formula; theory; remark; result
melt-quenched amorphous Si–Al–B–O–N (27.2 at.% Si, 10.4 at.% Al, 2.4 at.% B, 33 at.% O and 27 at.% N); r2SCAN with HSE06's shift; a learned potential made the glass; "computed Tauc gap 5.26 eV; refractive index at 633 nm 1.755"
melt-quenched amorphous Zr–Y–Hf–O–N (25.4 at.% Zr, 7.9 at.% Y, 6.3 at.% Hf, 30.2 at.% O and 30.2 at.% N); r2SCAN with HSE06's shift; a learned potential made the glass; "computed Tauc gap 3.10 eV; refractive index at 633 nm 2.527"
amorphous Nb70La30 oxide; r2SCAN with HSE06's shift; a learned potential made the glass; "computed Tauc gap 4.37 eV; refractive index at 633 nm 2.109"
melt-quenched amorphous Si–P–Ge–O (26.1 at.% Si, 4.2 at.% P, 2.3 at.% Ge and 67.4 at.% O); r2SCAN with HSE06's shift; a learned potential made the glass; "computed Tauc gap 6.80 eV; refractive index at 633 nm 1.468"
melt-quenched amorphous Nb–La–Ge–Ga–O (18.4 at.% Nb, 5.7 at.% La, 4.1 at.% Ge, 3.5 at.% Ga and 68.2 at.% O); r2SCAN with HSE06's shift; a learned potential made the glass; "computed Tauc gap 4.43 eV; refractive index at 633 nm 2.041"
melt-quenched amorphous Si–Al–O–N (32.5 at.% Si, 6.6 at.% Al, 32.9 at.% O and 28 at.% N); r2SCAN with HSE06's shift; a learned potential made the glass; "computed Tauc gap 5.31 eV; refractive index at 633 nm 1.738"
melt-quenched amorphous Hf–Si–Ba–Al–O (23.6 at.% Hf, 4.9 at.% Si, 4.6 at.% Ba, 2.1 at.% Al and 64.8 at.% O); r2SCAN with HSE06's shift; a learned potential made the glass; "computed Tauc gap 5.68 eV; refractive index at 633 nm 1.926"
melt-quenched amorphous Al–La–Hf–Y–O–N (24.7 at.% Al, 10.9 at.% La, 4.2 at.% Hf, 2.1 at.% Y, 44.8 at.% O and 13.4 at.% N); r2SCAN with HSE06's shift; a learned potential made the glass; "computed Tauc gap 4.38 eV; refractive index at 633 nm 1.962"
melt-quenched amorphous Si–Al–B–O–N (25.3 at.% Si, 9.7 at.% Al, 2.2 at.% B, 51.5 at.% O and 11.3 at.% N); r2SCAN with HSE06's shift; a learned potential made the glass; "computed Tauc gap 5.86 eV; refractive index at 633 nm 1.622"
melt-quenched amorphous GeSbSe (atomic ratio Ge:Sb:Se = 6:31:63); r2SCAN with HSE06's shift; "a learned potential made the glass; this method failed a lab check: Tauc gap, between like materials"; computed Tauc gap 1.45 eV
melt-quenched amorphous Al–Y–Si–O (23.7 at.% Al, 13 at.% Y, 2.8 at.% Si and 60.6 at.% O); r2SCAN with HSE06's shift; a learned potential made the glass; "computed Tauc gap 5.92 eV; refractive index at 633 nm 1.770"
amorphous Ta91Hf9 oxide; r2SCAN with HSE06's shift; a learned potential made the glass; "computed Tauc gap 4.67 eV; refractive index at 633 nm 2.129"
melt-quenched amorphous Hf–La–O–N (35.5 at.% Hf, 3.5 at.% La, 30.5 at.% O and 30.5 at.% N); r2SCAN with HSE06's shift; a learned potential made the glass; "computed Tauc gap 3.13 eV; refractive index at 633 nm 2.489"
melt-quenched amorphous Si–Sr–O (28.6 at.% Si, 7.1 at.% Sr and 64.3 at.% O); r2SCAN with HSE06's shift; a learned potential made the glass; "computed Tauc gap 6.65 eV; refractive index at 633 nm 1.542"
amorphous Hf51Al29Zr20 oxide; r2SCAN with HSE06's shift; a learned potential made the glass; "computed Tauc gap 5.37 eV; refractive index at 633 nm 2.016"
melt-quenched amorphous GeAsTe (atomic ratio Ge:As:Te = 15:16:69); r2SCAN with HSE06's shift; "a learned potential made the glass; this method failed a lab check: Tauc gap, between like materials"; computed Tauc gap 0.732 eV
melt-quenched amorphous GeAsSe (atomic ratio Ge:As:Se = 26:15:59); r2SCAN with HSE06's shift; "a learned potential made the glass; this method failed a lab check: Tauc gap, between like materials"; computed Tauc gap 1.49 eV
melt-quenched amorphous Ge3As4Se3; r2SCAN with HSE06's shift; "a learned potential made the glass; this method failed a lab check: Tauc gap, between like materials"; computed Tauc gap 0.914 eV
melt-quenched amorphous Si–B–Ca–O (23.5 at.% Si, 10.3 at.% B, 1.8 at.% Ca and 64.3 at.% O); r2SCAN with HSE06's shift; a learned potential made the glass; "computed Tauc gap 7.60 eV; refractive index at 633 nm 1.460"
melt-quenched amorphous Si–Ba–Mg–O (21.6 at.% Si, 15.7 at.% Ba, 2 at.% Mg and 60.8 at.% O); r2SCAN with HSE06's shift; a learned potential made the glass; "computed Tauc gap 6.19 eV; refractive index at 633 nm 1.668"
melt-quenched amorphous Al–Si–B–Ba–O (12.5 at.% Al, 11.7 at.% Si, 8.6 at.% B, 6.2 at.% Ba and 61.1 at.% O); r2SCAN with HSE06's shift; a learned potential made the glass; "computed Tauc gap 6.53 eV; refractive index at 633 nm 1.564"
melt-quenched amorphous GeSiSbSe (atomic ratio Ge:Si:Sb:Se = 15:19:12:54); r2SCAN with HSE06's shift; "a learned potential made the glass; this method failed a lab check: Tauc gap, between like materials"; computed Tauc gap 1.39 eV
melt-quenched amorphous Ti–La–Ta–O (25.6 at.% Ti, 6.5 at.% La, 2 at.% Ta and 65.9 at.% O); r2SCAN with HSE06's shift; a learned potential made the glass; "computed Tauc gap 4.15 eV; refractive index at 633 nm 2.303"
amorphous Al43Ti36Hf21 oxide; r2SCAN with HSE06's shift; a learned potential made the glass; "computed Tauc gap 4.28 eV; refractive index at 633 nm 2.079"
melt-quenched amorphous GeSbSeS (atomic ratio Ge:Sb:Se:S = 8:49:17:26); r2SCAN with HSE06's shift; "a learned potential made the glass; this method failed a lab check: Tauc gap, between like materials"; computed Tauc gap 0.709 eV
melt-quenched amorphous B–Al–O (21.2 at.% B, 18.8 at.% Al and 60 at.% O); r2SCAN with HSE06's shift; a learned potential made the glass; "computed Tauc gap 6.75 eV; refractive index at 633 nm 1.568"
melt-quenched amorphous Al–Ba–O (28.7 at.% Al, 14.1 at.% Ba and 57.2 at.% O); r2SCAN with HSE06's shift; a learned potential made the glass; "computed Tauc gap 5.28 eV; refractive index at 633 nm 1.694"
melt-quenched amorphous Ta–Te–O (21.4 at.% Ta, 8.3 at.% Te and 70.2 at.% O); r2SCAN with HSE06's shift; a learned potential made the glass; "computed Tauc gap 4.25 eV; refractive index at 633 nm 2.124"
amorphous La54Y24Al22 oxide; r2SCAN with HSE06's shift; a learned potential made the glass; "computed Tauc gap 5.27 eV; refractive index at 633 nm 1.978"
melt-quenched amorphous Ta–Ti–Sr–O (17.5 at.% Ta, 10.2 at.% Ti, 4.1 at.% Sr and 68.2 at.% O); r2SCAN with HSE06's shift; a learned potential made the glass; "computed Tauc gap 4.27 eV; refractive index at 633 nm 2.138"
melt-quenched amorphous Zr–Sr–O (30.8 at.% Zr, 3.8 at.% Sr and 65.4 at.% O); r2SCAN with HSE06's shift; a learned potential made the glass; "computed Tauc gap 5.16 eV; refractive index at 633 nm 2.145"
amorphous Sn51Ga32Ge17 oxide; r2SCAN with HSE06's shift; a learned potential made the glass; "computed Tauc gap 2.48 eV; refractive index at 633 nm 2.012"